{"compound": "ordered Rb0.5Li2.5H2At", "space_group": "C222, #21", "method": "HSE", "electron band mass [mₑ]": 0.78}
{"compound": "Pb4S3Se2Zn", "space_group": "I4mm, #107", "method": "HSE", "electron band mass [mₑ]": 0.24}
{"compound": "ordered In0.5Ga0.5Br3", "space_group": "C2, #5", "method": "HSE06+D3(BJ)", "electron band mass [mₑ]": 0.91}
{"compound": "half-Heusler IrSbZr", "method": "AK13", "electron band mass [mₑ]": 0.43}
{"compound": "BeMgP4Si2", "space_group": "I-4, #82", "method": "GGA-PBEsol", "electron band mass [mₑ]": 0.42}
{"compound": "MgSiO3", "space_group": "R32", "method": "HSE", "electron band mass [mₑ]": 0.39}
{"compound": "Ba2TcH7", "space_group": "Cm", "method": "r²SCAN", "remark": "doubtful", "electron band mass [mₑ]": 1.24}
{"compound": "Au2MgO2Se2Sr2", "space_group": "I4/mmm, #139", "method": "AK13", "electron band mass [mₑ]": 0.31}
{"compound": "MgZn2C3N6", "space_group": "C2/m", "method": "DFT-LDA", "electron band mass [mₑ]": 0.75}
{"compound": "cesium potassium platinum hydride (CsKPtH2)", "space_group": "R3m, #160", "method": "r²SCAN", "electron band mass [mₑ]": 0.71}
{"compound": "CsCP", "space_group": "R3m", "method": "r²SCAN", "electron band mass [mₑ]": 1.44}
{"compound": "rubidium lutetium chloride (Rb3LuCl6)", "space_group": "R-3, #148", "method": "HISS", "electron band mass [mₑ]": 0.46}
{"compound": "TlIn4I4Br", "space_group": "Immm", "method": "r²SCAN", "remark": "doubtful", "electron band mass [mₑ]": 0.29}
{"compound": "ordered Mg0.25Hg0.25Zn0.5Se", "space_group": "I-42m, #121", "method": "HSE", "electron band mass [mₑ]": 0.14}
{"compound": "K2NaNbO4", "space_group": "I-4", "method": "MGGAC", "electron band mass [mₑ]": 0.65}
{"compound": "AsBiCa2Cs2", "space_group": "P4mm, #99", "method": "mBEEF", "electron band mass [mₑ]": 0.22}